First-principles data

Calculations on Cu<sub>2</sub>BaSb<sub>4</sub> in Fddd with r²SCAN+rVV10 yield a states at the Fermi level of 0.29 per eV per atom.

With DFT (r2SCAN), we obtain for PtY<sub>4</sub>PSe<sub>2</sub> in P2/m a states at the Fermi level of 0.63 per eV per atom.

With r²SCAN+U+rVV10, we obtain for AuFe<sub>2</sub>TlBr<sub>8</sub> in P-1 an electron density of states mass of 15 m_e, an effective density of conduction states at 300 K of 1.5e+21 per cm³, a distance to the next conduction band of its spin of 0.02 eV, a hole mass of 3.0 m_e, a hole density of states mass of 3.4 m_e and an effective density of valence states at 300 K of 1.6e+20 per cm³.

With DFT (r2SCAN), we obtain for Pt<sub>6</sub>NbY in P4/mmm a bulk modulus of 221 GPa.

Calculations on RuFeCaAs<sub>2</sub> in I-4m2 with DFT (r2SCAN) yield a resistivity times mean free path along worst axis of 66.6 ×10⁻¹⁶ Ω m².

Calculations on PdNiLa<sub>2</sub>Sb<sub>2</sub> in P-6m2 with DFT (r2SCAN) yield a reflectance (450 nm) of 41 %, a reflectance (550 nm) of 41 %, a reflectance (633 nm) of 48 % and a reflectance (650 nm) of 49 %.

Calculations on Au<sub>9</sub>AgCu<sub>2</sub> in P4/mmm with DFT (r2SCAN) yield a resistivity times mean free path along worst axis of 10.7 ×10⁻¹⁶ Ω m².

With DFT (r2SCAN), we obtain for BaCu2Al9 in I41/amd a reflectance (450 nm) of 72 %, a reflectance (550 nm) of 75 %, a reflectance (633 nm) of 78 % and a reflectance (650 nm) of 78 %.